Calculated properties

When a random distribution of Ir on the Ti sublattice of TiSi2 in #70 (concentration 36% on the titanium sublattice, 11.9 per 100 sites overall) is calculated with DFT-PBEsol (remark: a cell changed shape, which a film might not allow), the d_min(Ir–Ir) is 2.87 Å, the shortest Ir–Ti distance is 2.88 Å, the shortest Ir–Si distance is 2.35 Å, the d_min(Ti–Ti) is 3.02 Å, the shortest Ti–Si distance is 2.48 Å and the d_min(Si–Si) is 2.36 Å.